Calculated properties

Q: What does r²SCAN+rVV10 give for BaGa2SiSe6 in P1?
A: The rms displacement at 298 K (Ba, a) is 0.149 Å, the rms displacement at 298 K (Ba, b) is 0.151 Å, the rms displacement at 298 K (Ba, c) is 0.150 Å, the rms displacement at 298 K (Ga, a) is 0.112 Å, the rms displacement at 298 K (Ga, b) is 0.105 Å and the rms displacement at 298 K (Ga, c) is 0.105 Å.

Q: What does r²SCAN+rVV10 give for BaAg2GeSe3S in P1?
A: The rms displacement at 298 K (Ag, a) is 0.175 Å, the rms displacement at 298 K (Ag, b) is 0.171 Å, the rms displacement at 298 K (Ag, c) is 0.182 Å, the rms displacement at 298 K (Ba, a) is 0.117 Å, the rms displacement at 298 K (Ba, b) is 0.123 Å and the rms displacement at 298 K (Ba, c) is 0.115 Å.

Q: What does r²SCAN give for Cu2ZnGeTe2S2 in Fmm2?
A: The rms displacement at 298 K (Ge, a) is 0.099 Å, the rms displacement at 298 K (Ge, b) is 0.091 Å, the rms displacement at 298 K (Ge, c) is 0.090 Å, the rms displacement at 298 K (Te, a) is 0.105 Å, the rms displacement at 298 K (Te, b) is 0.095 Å and the rms displacement at 298 K (Te, c) is 0.095 Å.

Q: What does r²SCAN give for ZnGa2SeS3 in P1?
A: The rms displacement at 298 K (Se, a) is 0.093 Å, the rms displacement at 298 K (Se, b) is 0.095 Å, the rms displacement at 298 K (Se, c) is 0.099 Å, the rms displacement at 298 K (S, a) is 0.096 Å, the rms displacement at 298 K (S, b) is 0.096 Å and the rms displacement at 298 K (S, c) is 0.092 Å.

Task: estimate the r²SCAN+rVV10 result for NbO2I in Pnma.
Answer: rms displacement at 298 K (I, a) 0.092 Å, rms displacement at 298 K (I, b) 0.096 Å and rms displacement at 298 K (I, c) 0.114 Å

Q: What does r²SCAN give for Cu2HgSiSe2S2 in Fmm2?
A: The rms displacement at 298 K (Cu, a) is 0.137 Å, the rms displacement at 298 K (Cu, b) is 0.125 Å, the rms displacement at 298 K (Cu, c) is 0.140 Å, the rms displacement at 298 K (Hg, a) is 0.167 Å, the rms displacement at 298 K (Hg, b) is 0.126 Å and the rms displacement at 298 K (Hg, c) is 0.157 Å.

Task: estimate the r²SCAN+rVV10 result for ordered Mg0.5Zn0.5Se in Pmn21.
Answer: rms displacement at 298 K (Se, a) 0.108 Å, rms displacement at 298 K (Se, b) 0.105 Å and rms displacement at 298 K (Se, c) 0.110 Å

Task: estimate the r²SCAN+rVV10 result for CdSnSbAs in Cc.
Answer: rms displacement at 298 K (Cd, a) 0.143 Å, rms displacement at 298 K (Cd, b) 0.143 Å, rms displacement at 298 K (Cd, c) 0.145 Å, rms displacement at 298 K (Sn, a) 0.116 Å, rms displacement at 298 K (Sn, b) 0.116 Å and rms displacement at 298 K (Sn, c) 0.111 Å